Simulation summary

According to DFT-PBEsol, monoclinic SrGeS2 (P2_1/m) (temperature: 300) has a lattice thermal conductivity along the most conductive direction at room temperature from the Boltzmann transport equation with PBEsol of 6.44 W m-1 K-1, a smallest eigenvalue of the κ_lat tensor at room temperature (PBEsol) of 2.22 W m-1 K-1, a lattice thermal conductivity anisotropy ratio (max/min) at room temperature in PBEsol of 2.9, an average κ_L at room temperature without isotope scattering (PBEsol, phonon BTE) of 4.29 W m-1 K-1, a mean relative phonon linewidth at room temperature (BTE, PBEsol) of 2.2 % and a Λ_50 (PBEsol phonon BTE, 300 K) of 29.3 nm. At the DFT-PBEsol level, monoclinic TaBiO4 (P2/c) (temperature: 300) shows a lattice thermal conductivity along the most conductive direction at room temperature from the Boltzmann transport equation with PBEsol of 3.16 W m-1 K-1, a PBEsol Boltzmann-transport lattice thermal conductivity κ_l along the lowest-κ direction at room temperature of 1.89 W m-1 K-1, a κ_L,max/κ_L,min at room temperature from the PBEsol phonon BTE of 1.67, an average κ_L at room temperature without isotope scattering (PBEsol, phonon BTE) of 2.52 W m-1 K-1, an average relative phonon linewidth at room temperature (PBEsol) of 3.9 % and a Λ_50 (PBEsol phonon BTE, 300 K) of 5.8 nm. At the DFT-PBEsol level, ThOSe (P4/nmm) (temperature: 300) shows a lattice thermal conductivity along the most conductive direction at room temperature from the Boltzmann transport equation with PBEsol of 9.87 W m-1 K-1, a smallest eigenvalue of the κ_lat tensor at room temperature (PBEsol) of 5.64 W m-1 K-1, a lattice thermal conductivity anisotropy ratio (max/min) at room temperature in PBEsol of 1.8, an average κ_L at room temperature without isotope scattering (PBEsol, phonon BTE) of 8.75 W m-1 K-1, a mean relative phonon linewidth at room temperature (BTE, PBEsol) of 1.1 % and a Λ_50 (PBEsol phonon BTE, 300 K) of 23.2 nm. At the DFT-PBEsol level, orthorhombic PdO2 (Pnnm) (temperature: 300) shows a lattice thermal conductivity along the most conductive direction at room temperature from the Boltzmann transport equation with PBEsol of 139.40 W m-1 K-1, a smallest eigenvalue of the κ_lat tensor at room temperature (PBEsol) of 72.04 W m-1 K-1, a lattice thermal conductivity anisotropy ratio (max/min) at room temperature in PBEsol of 1.9, an average κ_L at room temperature without isotope scattering (PBEsol, phonon BTE) of 108.83 W m-1 K-1, a mean relative phonon linewidth at room temperature (BTE, PBEsol) of 0.3 % and a fraction of lattice thermal conductivity due to wave-like tunneling at room temperature from the Boltzmann transport equation with PBEsol of 0.0 %.